{"formula": "PtS2", "case": "sheet", "xc": "PET-OMat-S (machine-learned potential)", "remark": "without LO-TO splitting", "ω_max(Γ) [cm-1]": 326}